DFT results

1. CuInO2 (P4mm): WC density of states N(E) averaged over approximately E_F ± 0.2 eV 0.353 states/eV per atom, average Fermi velocity 4.982 10⁵ m/s
2. Na6GeTe (P-6m2): optB88-vdW density of states N(E) averaged over approximately E_F ± 0.2 eV 0.246 states/eV per atom
3. NbMoCN (No. 156), -2.4% biaxial strain parallel to (0001): WC density of states N(E) averaged over approximately E_F ± 0.2 eV 0.249 states/eV per atom
4. antiperovskite Sc3AlC (No. 221): r2SCAN meta-GGA (remark: doubtful) density of states N(E) averaged over approximately E_F ± 0.2 eV 0.130 states/eV per atom